Computed values

Crystal & Space group & Method & Modulus of elasticity in shear (isotropic) [GPa] & Polycrystalline elastic modulus E [GPa] & Isotropic Poisson's ratio & Single-crystal elastic constant C11 [GPa] & Single-crystal elastic constant C12 [GPa] & Single-crystal elastic constant C13 [GPa] & experimental value \\
\hline
NdB6 & Pm-3m & vdW-DF2 & 107 & 265 & 0.235 & 432 & 33.9 & 33.9 & C11 = 469 GPa (single crystal, 200 K, ultrasonic), C12 = 73 GPa (single crystal, 200 K, ultrasonic) \\